monoclinic MgAg2Zn2Ga2 [C2/m]
functional: r2SCAN
magnitude of CQ(Ga): 24.5 MHz
highest zero-field quadrupole resonance frequency of the Ga nuclei: 13.0 MHz

orthorhombic Pd14SbAs [Amm2]
functional: r2SCAN
magnitude of CQ(As): 12.9 MHz
highest zero-field quadrupole resonance frequency of the As nuclei: 6.75 MHz

triclinic ZnInGaSe3S [P1]
functional: r2SCAN+rVV10
magnitude of CQ(In): 18.4 MHz
highest zero-field quadrupole resonance frequency of the In nuclei: 2.93 MHz
Vzz(Ga): 1.09 ×10²¹ V/m²
EFG asymmetry parameter η at the Ga site: 0.40
magnitude of CQ(Ga): 4.49 MHz
highest zero-field quadrupole resonance frequency of the Ga nuclei: 2.30 MHz

tetragonal LaCoGaN [P4/nmm]
functional: r2SCAN
magnitude of CQ(Co): 17.9 MHz
highest zero-field quadrupole resonance frequency of the Co nuclei: 3.84 MHz
Vzz(Ga): 0.42 ×10²¹ V/m²
EFG asymmetry parameter η at the Ga site: 0.00
magnitude of CQ(Ga): 1.75 MHz
highest zero-field quadrupole resonance frequency of the Ga nuclei: 0.873 MHz

Y8Mg2In [C2/m]
functional: r2SCAN
magnitude of CQ(In): 71.9 MHz
highest zero-field quadrupole resonance frequency of the In nuclei: 11.9 MHz

ScZr2Al6 [P6/mmm]
functional: r2SCAN
magnitude of CQ(Zr): 38.6 MHz
highest zero-field quadrupole resonance frequency of the Zr nuclei: 11.6 MHz
Vzz(Al): 1.87 ×10²¹ V/m²
EFG asymmetry parameter η at the Al site: 0.06
magnitude of CQ(Al): 6.64 MHz
highest zero-field quadrupole resonance frequency of the Al nuclei: 1.99 MHz

tetragonal Hf3Ni4Sb2As2 [I-42m]
functional: r2SCAN
magnitude of CQ(Sb): 129 MHz
highest zero-field quadrupole resonance frequency of the Sb nuclei: 36.7 MHz
Vzz(As): -2.99 ×10²¹ V/m²
EFG asymmetry parameter η at the As site: 0.53
magnitude of CQ(As): 22.5 MHz
highest zero-field quadrupole resonance frequency of the As nuclei: 11.7 MHz

rhombohedral Sc2MgHf [R3m]
functional: r2SCAN
magnitude of CQ(Hf): 1173 MHz
highest zero-field quadrupole resonance frequency of the Hf nuclei: 251 MHz

triclinic C40H24F4N2O8Ru2 [P-1]
functional: r2SCAN+rVV10
magnitude of CQ(Ru): 44.1 MHz
highest zero-field quadrupole resonance frequency of the Ru nuclei: 13.1 MHz

monoclinic LiSr2AtO6 [C2/m]
functional: r2SCAN
magnitude of CQ(Sr): 26.7 MHz
highest zero-field quadrupole resonance frequency of the Sr nuclei: 4.35 MHz
Vzz(At): 1.00 ×10²¹ V/m²
EFG asymmetry parameter η at the At site: 0.48

tetragonal Sc2Ni4GaSi3 [P-4m2]
functional: r2SCAN
magnitude of CQ(Ga): 15.6 MHz
highest zero-field quadrupole resonance frequency of the Ga nuclei: 7.81 MHz

rhombohedral Sc4HfZr3N8 [R-3m]
functional: r2SCAN
magnitude of CQ(Zr): 1.87 MHz
highest zero-field quadrupole resonance frequency of the Zr nuclei: 0.498 MHz